Calculated properties

| Formula | Symmetry | Case | experiment | Functional | Result |
|---|---|---|---|---|---|
| rutile VO2 | P4_2/mnm, no. 136 | spins alternating (110) planes | - | DFT (PBE) | density of states within about 0.4 eV of the Fermi level 0.722 states/eV per atom; largest spin moment on one atom 0.673 μB; energy relative to the ferromagnetic start 66.61 meV per V atom |
| TiV3O8 | P2/m, no. 10 | at 10 GPa | - | vdW-DF-C09 | density of states within about 0.4 eV of the Fermi level 0.464 states/eV per atom; spin polarisation near the Fermi level 77.72 %; largest spin moment on one atom 1.127 μB |
| Fe5Si3 | P6_3/mcm, no. 193 | -3.6% biaxial strain in the (0001) plane | unstrained Fe5Si3 (D8_8 (Mn5Si3 type), P63/mcm): ordered moment 1.55 μB (for Fe, 0 K, 6g site) | r2SCAN meta-GGA | density of states within about 0.4 eV of the Fermi level 0.648 states/eV per atom; spin polarisation near the Fermi level -48.79 %; largest spin moment on one atom 2.058 μB |
| Mg3Cu5O8 | Pm, no. 6 | - | - | DFT (PBEsol) | density of states within about 0.4 eV of the Fermi level 0.799 states/eV per atom |